Computed values

At the r²SCAN+rVV10 level, an unsupported 8-cation-layer (110) slab cleaved from ferroelectric o-ZrO2 (Pca21) (c as polar axis, peroxo groups on both surfaces from 3 additional O per 37 Å² on each) (remark: not checked against measurements) shows a surface stress f along the 5.08 Å cell axis (f > 0 for tension) of -3.47 N/m, an in-plane surface stress normal to the 5.08 Å lattice vector (positive = tensile) of -1.23 N/m and an absolute shear surface stress along the 5.08 Å lattice vector of 0.01 N/m.